First-principles data

| Formula | System | Theory | Average nearest-neighbor distance [angstrom] | Shortest O nearest-neighbour distance [angstrom] | Distance from O to its farthest first-shell neighbor [angstrom] |
|---|---|---|---|---|---|
| mullite-type Bi2Al4O9 | (001) plane strained biaxially by -2.25%, remaining dimensions unchanged | PBEsol | 1.844 | 1.734 | 2.167 |